Hf3ZrSe8 (P-4m2) was studied in HSE06@PBE, where its computed band gap equals 1.05 eV.